Simulation summary

[TASK] near-interface C_O with added H in a-SiO2/a-InGaZnO4 (model 2), at a depth of 1.7 Å in amorphous SiO2 from interface 1 (remark: one site in one model; a metastable level in HSE06; the passivant doesn't stay bonded at the defect; includes a wider rearrangement of the stack; an unsure charge correction; the same calculation in HSE06 missed its lab check): Fermi level above the amorphous InGaZnO4 VBM at which charge states +4 and +3 have equal formation energy = 1.28 eV
[HISS] O vacancy with 2 La substituting for 2 neighboring Hf near the a-HfO2/a-InGaZnO4 interface, at a depth of 5.7 Å in amorphous HfO2 from interface 1 (remark: one site in one model; a metastable level in HSE06; involves a charge at which the stack's own anions bond to each other; the same calculation in HSE06 missed its lab check): Fermi level above the amorphous InGaZnO4 VBM at which charge states +2 and +1 have equal formation energy = 2.94 eV
[hybrid DFT (HSE06)] N replacing O near the interface of an amorphous Al2O3 layer on amorphous InGaZnO4, at a depth of 0.6 Å in amorphous InGaZnO4 from interface 2 (remark: one site in one model; a metastable level; the glass itself may hold the carrier; includes a wider rearrangement of the stack; an unsure charge correction; its depth differs with its charge; this method missed its lab check): Fermi level above the amorphous InGaZnO4 VBM at which charge states +5 and +4 have equal formation energy = 1.95 eV, Fermi level above the amorphous InGaZnO4 VBM at which charge states +4 and +3 have equal formation energy = 2.55 eV